scandium indium sulfide (ScInS3) (space group P2/m) was studied in HSE06, where its calculated smallest valence-to-conduction band gap at the same k-point equals 1.716 eV and its hole effective mass (harmonic mean over directions) equals 1.278 m_e.
alpha-CF4 (space group C2/c) was studied in HSE06+BSE, where its binding energy of the lowest zero-momentum exciton equals 3.400 eV, its optical gap (lowest bright exciton) equals 9.604 eV and its index of refraction at 589 nm (excitons included) equals 1.340.